When Sb on Se's site in MgZn3Se4 [P-43m] (an ordered alloy) is calculated with r²SCAN, the nearest-neighbour Sb–Se distance, charge state +4 is 2.66 Å, the magnitude of the Sb displacement from its lattice site for defect charge +4 is 1.55 Å, the nearest-neighbour Sb–Zn distance, charge state +3 is 2.65 Å and the magnitude of the Sb displacement from its lattice site for defect charge +3 is 1.13 Å.